Computed values

crystal, system, theory, mean density of states in a window of roughly ±0.4 eV centred on E_F [states/eV per atom]
α-nickel monosulfide (11-20), 3.4-Å-thick slab, PBE, 1.095